Computed values

Compound, Space group, Method, Remark, Magnetic moment [μB per atom]
hexagonal BaRhO₃ (barium rhodate), "P6₃/mmc, hexagonal", DFT (r2SCAN), the magnetic order is undecided, 0.10
rhombohedral lithium scandium niobium oxide LiSc₂NbO₆, "R3, rhombohedral", DFT (r2SCAN), -, 0.00
CdCl2-type zinc bromide, "R3̄m, rhombohedral", DFT (r2SCAN), -, 0.00
MnCl3, R-3, hybrid DFT (HSE06), -, 1.00
CdSi2As2, P1, DFT (r2SCAN), -, 0.00
orthorhombic Na₃CO₂I₃, "Cmcm, orthorhombic", DFT (PBE), -, 0.00
cubic Cs₂OsCl₆ (cesium hexachloroosmate), "Fm3̄m, cubic", r2SCAN+rVV10, -, 0.22
orthorhombic beryllium aluminum vanadium oxide BeAl₂VO₆, "Pna2₁, orthorhombic", r2SCAN+U, the magnetic order is undecided, 0.00
TiPtAl, P63/mmc, DFT (r2SCAN), -, 0.00
tetragonal barium magnesium germanide BaMg₄Ge₂, "P4₂/mnm, tetragonal", DFT (r2SCAN), -, 0.00
ThCr2Si2-type Ni₂LaAs₂, -, DFT (r2SCAN), -, 0.00
monoclinic barium strontium mercury oxide BaSrHg₂O₄, "C2/m, monoclinic", DFT (r2SCAN), -, 0.00
alpha-sodium manganese dioxide, "C2/m, monoclinic", DFT (r2SCAN), -, 0.00
hexagonal Mn-Pd-Bi compound Mn₂PdBi₂, "P6₃mc, hexagonal", DFT (r2SCAN), -, 1.66
hexagonal Cu₃Mn₃SiP₂, "P6̄2m, hexagonal", DFT (r2SCAN), the magnetic order is undecided, 0.00
tetragonal silver copper bromide AgCuBr₂, "P4/nmm, tetragonal", r2SCAN+rVV10, -, 0.00